First-principles data

Within r2SCAN, IrGaSi [P2/c] (2 + 2 superlattice) is found to have an electronic density of states near the Fermi level (within about 0.4 eV) of 0.259 states/eV per atom.